First-principles data

According to r²SCAN+rVV10//rev-vdW-DF2, CH₂C* + O* -> CHC* + OH* on Ru (0001) (remark: the same calculation in rev-vdW-DF2 missed its lab check) has an activation energy relative to the separately adsorbed reactants of 1.95 eV.